Calculated properties

Task: estimate the DFT (r2SCAN) result for Zr4Cu3Au (space group Pmm2, #25).
Answer: μ0M 0.013 T and electron spin polarisation at εF -4 %

Task: estimate the DFT (r2SCAN) result for MnFeCo2Ir2Ga2 (space group P-4m2, #115).
Answer: μ0M 1.07 T and electron spin polarisation at εF 19 %

Q: What does r2SCAN+U give for WSb3(PO4)6 (space group R3, #146)?
A: The μ0M is 0.024 T.

Q: What does DFT (r2SCAN) give for Ni7Ir2Cu2 (space group P-1)?
A: The μ0M is 0.60 T and the electron spin polarisation at εF is -54 %.

Task: estimate the r2SCAN+U result for MnFe3Nb8O24 (space group P1, #1).
Answer: μ0M 0.19 T

Q: What does DFT (r2SCAN) give for Cr3Ni12Cu (space group P4/mmm, #123)?
A: The μ0M is 0.30 T and the electron spin polarisation at εF is 82 %.

Q: What does DFT (r2SCAN) give for Ba6GaGe2 (space group Immm, #71)?
A: The μ0M is 0.066 T and the electron spin polarisation at εF is 2 %.

Q: What does r2SCAN+rVV10 give for Co(IO3)2·4H2O (space group P21/c)?
A: The μ0M is 0.16 T.

Task: estimate the r2SCAN+U result for Cs2LiPuCl6 (space group Fm-3m).
Answer: μ0M 0.19 T

Task: estimate the r2SCAN+U+rVV10 result for TlCuMnCl5 (space group C2/c, #15).
Answer: μ0M 0.23 T

Task: estimate the r2SCAN+U result for Ni3PoO6 (space group R3, #146).
Answer: μ0M 0.21 T

Task: estimate the DFT (r2SCAN) result for K3Cu2RhF9 (space group P-3m1, #164).
Answer: μ0M 0.058 T and electron spin polarisation at εF -100 %

Task: estimate the DFT (r2SCAN) result for Cs3Rb2UO6 (space group C2/m, #12).
Answer: μ0M 0.043 T and electron spin polarisation at εF -99 %

Q: What does DFT (r2SCAN) give for FeNi12Sn3 (space group P4/mmm)?
A: The μ0M is 0.37 T and the electron spin polarisation at εF is -33 %.

Task: estimate the r2SCAN+U result for NaLa2NpO6 (space group P21/c).
Answer: μ0M 0.15 T

Task: estimate the r2SCAN+U result for BaCuO2 (space group P3121).
Answer: μ0M 0.18 T